Simulation summary

We ran PBEsol on V₃Se₄ (space group C2/m) (ε_biax = -1% in the (001) plane) and found that its magnetic moment per atom is 0.27 μ_B/atom.
When a sheet of Ge2MoCrTe6 (+2% uniaxial strain in its plane, at right angles to a shortest lattice vector) is calculated with rVV10, the magnetic moment per atom is 0.60 μ_B/atom.
When VCo2NiSi2 (space group Pmc21) (+2.4% biaxial strain in the (001) plane) is calculated with PBE, the magnetic moment per atom is 0.34 μ_B/atom.
When Hf₆Ni₁₆Si₇ (space group Fm3̄m) is calculated with PBE, the magnetic moment per atom is 0.00 μ_B/atom.
When TaCo₃ (space group Pm3̄m) (in the TaRu₃ lattice) is calculated with PW91, the magnetic moment per atom is 0.46 μ_B/atom.
We ran PBEsol on Cu7MnAs4 (space group P-42m) (at 1 GPa) and found that its magnetic moment per atom is 0.21 μ_B/atom.
When ErReAg₄ (space group F4̄3m) is calculated with r2SCAN, the magnetic moment per atom is 0.92 μ_B/atom.
We ran rev-vdW-DF2 on VOCl (space group Pmmn) ((001)-plane biaxial strain: -2.4%, cell clamped out of plane) and found that its magnetic moment per atom is 0.67 μ_B/atom.
We ran r2SCAN on Ba₄AlFeNb₂O₁₂ (space group Amm2) (+4.5% uniaxial deformation along [010]) and found that its magnetic moment per atom is 0.25 μ_B/atom.
We ran PBEsol on PtCo₂Ni (space group P3m1) (-1.6% uniaxial deformation along [11̄00]) and found that its magnetic moment per atom is 1.09 μ_B/atom.
When SnVGe₂ (space group Pmm2) (in the SnSiGe₂ lattice) is calculated with PBEsol (remark: doubtful), the magnetic moment per atom is 0.25 μ_B/atom.
When TiVO₄ (space group Cmmm) (in the TiNbO₄ lattice) is calculated with SCAN, the magnetic moment per atom is 0.17 μ_B/atom.
When Mn₂PdCu₃O₆ (space group C2) is calculated with PBE+U, the magnetic moment per atom is 0.64 μ_B/atom.
We ran PBE+U on CoZn2V2O8 (space group C2/c) and found that its magnetic moment per atom is 0.23 μ_B/atom.
When rock-salt MnTe is calculated with PBE (remark: not the ground state), the magnetic moment per atom is 2.25 μ_B/atom.
We ran revPBE on Mn₂NiAuAs₂ (space group R3m) (in the Mn₂NiAuSb₂ lattice) and found that its magnetic moment per atom is 1.50 μ_B/atom.